| Compound | Space group | Method | Quadrupole coupling size (Ni) [MHz] | Highest NQR line (Ni) [MHz] | Field gradient Vzz (Ga) [×10²¹ V/m²] | Field gradient's asymmetry (Ga) | Quadrupole coupling size (Ga) [MHz] | Highest NQR line (Ga) [MHz] |
|---|---|---|---|---|---|---|---|---|
| SrNiGa | C2/m, No. 12 | r²SCAN | 3.32 | 1.68 | 4.24 | 0.24 | 17.6 | 8.86 |